1. V5Cr [Cmmm]: r2SCAN-L volume per atom 13 Å³ per atom
2. In2S [Cmcm], -4.5% biaxial strain in the (001) plane: HSE12s volume per atom 23 Å³ per atom